First-principles data

1. Hg2Cd2Se3Te in Pm, +1.5% biaxial strain in the (100) plane, other dimensions held: r2SCAN meta-GGA (remark: without LO-TO splitting) highest-frequency Γ mode without LO–TO splitting 175 cm-1